We ran r2SCAN meta-GGA on Sr3ZnO4 (Cmmm) and found that its electron effective mass is 0.33 m₀.